Computed values

Within ωB97X-D3(BJ), gaseous FeBr(CO)4⁻ (singlet, anion of: bromotetracarbonyliron) is found to have a ∠(C–Fe–C)_max of 120 °.